Formula  Symmetry  System  Method  Remark  e²qQ/h for ²⁵Mg [MHz]  Voronoi spin population of the atom [electrons]
MgO  Fm-3m  F on O's site next to Ga on Mg's site, charge +1, spin 1/2, about C4v symmetry, nucleus: Mg with 6 O at 2.07 to 2.11 Å, 4.24 Å from the atom with the most spin, mean of 4 alike  PBEsol on HSE06 geometries  this charge is never the stable one  -0.44  0.009